DFT results

DFT-r2SCAN gives orthorhombic lanthanum lutetium oxide (Pnma) (+2% biaxial strain in the (001) plane, other dimensions held) a frequency of the lowest Γ-point optical mode (negative values denote imaginary frequencies) of 73.21 1/cm, a direction-averaged optical dielectric constant of 4.318 and a zero-frequency electronic refractive index (directional average) of 2.078.
DFT-PBEsol gives tetragonal TiTa<sub>2</sub>Mo<sub>5</sub> (I4/mmm) a frequency of the lowest Γ-point optical mode (negative values denote imaginary frequencies) of 138.4 1/cm, an ab-plane electron-phonon resistivity at room temperature of 5.762 uOhm cm, a phonon-limited resistivity along the c axis at room temperature of 5.684 uOhm cm, an EPC constant λ of 0.308 and an electronic mean free path ℓ at room temperature of 12.47 nm.
DFT-PBEsol gives chalcopyrite CuBSe<sub>2</sub> (I-42d) (-3% uniaxial strain along [110]) a frequency of the lowest Γ-point optical mode (negative values denote imaginary frequencies) of 75.42 1/cm, a direction-averaged optical dielectric constant of 10.05 and a zero-frequency electronic refractive index (directional average) of 3.170.
MACE-MPA-0 (machine-learned potential) predicts that hexagonal Sc<sub>4</sub>SnB<sub>2</sub>Se (P-6m2) has a frequency of the lowest Γ-point optical mode (negative values denote imaginary frequencies) of 48.65 1/cm.
SevenNet-l3i5 (machine-learned potential) predicts that orthorhombic MnCo<sub>2</sub>In<sub>3</sub> (Cmmm) has a frequency of the lowest Γ-point optical mode (negative values denote imaginary frequencies) of 58.01 1/cm.
DFT-PBEsol predicts that rhombohedral ScInO<sub>3</sub> (R-3) has a frequency of the lowest Γ-point optical mode (negative values denote imaginary frequencies) of 138.4 1/cm, a direction-averaged optical dielectric constant of 4.770, a directionally averaged lattice thermal conductivity κ<sub>L</sub> at room temperature of 10.36 W m-1 K-1, a lattice thermal conductivity perpendicular to the c axis at room temperature of 10.44 W m-1 K-1, a lattice thermal conductivity κ<sub>L</sub> along c at room temperature of 10.19 W m-1 K-1 and a κ<sub>l</sub>,avg (300 K, no isotope scattering) of 10.36 W m-1 K-1.
r2SCAN+rVV10 predicts that InGeSbSe4 (R3m) (+4.5% shear strain between [11-20] and [0001]) has a frequency of the lowest Γ-point optical mode (negative values denote imaginary frequencies) of 30.61 1/cm.
rVV10 gives rhombohedral CaCdAsCl (R-3m) (on the lattice of CaZnAsCl) a frequency of the lowest Γ-point optical mode (negative values denote imaginary frequencies) of 53.94 1/cm.
rVV10 gives trigonal TiSnPtS<sub>6</sub> (P3m1) (remark: doubtful: the cells may differ in a second way, such as a distortion that only some of them made, so their differences needn't come from the stated change) a frequency of the lowest Γ-point optical mode (negative values denote imaginary frequencies) of -33.88 1/cm.
rVV10 gives 2H-stannic sulfide (P-3m1) (-0.8% biaxial strain in the (10-10) plane) a frequency of the lowest Γ-point optical mode (negative values denote imaginary frequencies) of 181.2 1/cm.
DFT-r2SCAN predicts that monoclinic Ag<sub>2</sub>HgGeSe<sub>3</sub>Te (Cm) has a frequency of the lowest Γ-point optical mode (negative values denote imaginary frequencies) of 13.95 1/cm.
DFT-r2SCAN gives tetragonal MgZnPb<sub>2</sub>As<sub>4</sub> (I-4) (on the lattice of MgZnSn2As4) a frequency of the lowest Γ-point optical mode (negative values denote imaginary frequencies) of 42.26 1/cm.